formula  symmetry  case  method  result
VHf2Se2S4  C2/m  -  r2SCAN+rVV10  total magnetic moment per atom 0.12 μ_B/atom
RbTlI2  R3m  Cd substituting for Tl, 1 in 7  GGA-PBEsol  total magnetic moment per cell 1 Bohr magnetons; highest spin magnetic moment among all atomic sites 0.466 Bohr magnetons